Calculations on antipolar orthorhombic (Pbca) Hf₀.₅Zr₀.₅O₂ doped with 6.25 cat.% Sc, charge-compensated by oxygen vacancies on 1.56% of the O sites (epitaxially strained to the (111) plane of the polar phase at -3% biaxial strain, in its own lowest-energy orientation, single Hf₁₅Zr₁₅Sc₂O₆₃ SQS) with DFT-LDA (remark: not checked against measurements) yield a film energy relative to the polar orthorhombic phase (Pca2_1) film of -18.1 meV per formula unit.

With RPBE//rev-vdW-DF2, we obtain for ZnP4 (P41212) (remark: not checked against measurements) a formation energy per atom (from solid Zn and black phosphorus) of -0.12 eV per atom.